Computed values

With hybrid DFT (HSE06), we obtain for Zn-site Al (site 2 of 2) in CdS3Zn2 (space group P63mc) (1 in 16) (remark: doubtful) a net magnetic moment of the simulation cell (spin only) of 0.000 μB and a maximum spin magnetic moment on a single atom of 0.000 μB.
With r2SCAN+rVV10, we obtain for O-site Cl in F4K2O2Ru (space group C2/m) (1 in 8) a net magnetic moment of the simulation cell (spin only) of 3 μB.
Calculations on a neutral vacant Si site in Li2O6SiTe (space group R3) (70-atom cell) with r2SCAN+D3(BJ) yield a net magnetic moment of the simulation cell (spin only) of 4 μB and a maximum spin magnetic moment on a single atom of 0.657 μB.
With DFT (r2SCAN), we obtain for Ni-site W in nickel orthosilicate (Ni2SiO4) (space group Fd-3m) (25% W) a net magnetic moment of the simulation cell (spin only) of 8 μB.